First-principles data

When Mg2SnZnO4 (I4mm) is calculated with r²SCAN, the electron effective mass is 0.35 m₀.
When Cd2LaTaN4 (I-4m2) (at 12 GPa) is calculated with PBE, the mean density of states in a window of roughly ±0.2 eV centred on EF is 0.061 states/eV per atom.
When double perovskite Pb2MgTeO6 (#225) is calculated with PBE, the heat of formation is -1.46 eV per atom.
We ran PBE on GaAlAs2 (P3m1) and found that its calculated band gap is 0.69 eV.